Simulation summary

Cu2Ir2La3Si4 in #71
functional: r²SCAN
La 5d PDOS per atom integrated over occupied states: 2.3
DOS-weighted average of E − EF over occupied La 5d states: -2.52 eV
La 4f PDOS per atom integrated over occupied states: 0.2
DOS-weighted average of E − EF over occupied La 4f states: -2.02 eV
Ir 5d PDOS per atom integrated over occupied states: 8.0
DOS-weighted average of E − EF over occupied Ir 5d states: -3.55 eV

Na2LaPuO6 in P21/c
functional: r2SCAN+U
Pu 5f PDOS per atom integrated over occupied states: 4.7
plutonium 5f band centre (filled states only, valence band top at zero): -1.66 eV
O 2p PDOS per atom integrated over occupied states: 4.6
oxygen 2p band centre (filled states only, valence band top at zero): -1.68 eV

SnGa2Sc5 in #140
functional: r²SCAN
Sn 5s PDOS per atom integrated over occupied states: 1.4
DOS-weighted average of E − EF over occupied Sn 5s states: -7.84 eV
Sn 5p PDOS per atom integrated over occupied states: 3.5
DOS-weighted average of E − EF over occupied Sn 5p states: -2.46 eV

La2O2S (lanthanum oxysulphide) in #194
functional: r²SCAN
La 5d PDOS per atom integrated over occupied states: 1.3
lanthanum 5d band centre (filled states only, valence band top at zero): -2.32 eV
La 4f PDOS per atom integrated over occupied states: 0.2
lanthanum 4f band centre (filled states only, valence band top at zero): -1.51 eV
O 2p PDOS per atom integrated over occupied states: 4.7
oxygen 2p band centre (filled states only, valence band top at zero): -2.16 eV